Within DFT-r2SCAN, B_Al at the (10-10) IDB* inversion domain boundary in AlN (space group P6_3mc) (charge 0) (remark: not checked against measurements) is found to have a ΔE_seg (site adjacent to the fault plane, nearest position, negative = segregation favored) of -0.166 eV.
Within BEEF-vdW on rescaled rev-vdW-DF2 geometries, fluorine replacing one silicon atom in the outermost layer of the (0001) surface of Ti5Si3 terminated by silicon and titanium (F relaxes off the site) (remark: the same calculation in rev-vdW-DF2 missed its lab check on pure metals; metastable, as the impurity lies over 1 eV lower away from the site; reference state: run without spin, though it may be magnetic) is found to have an impurity segregation energy, E(this site) − E(same site type 5.1 Å deep) of -2.32 eV.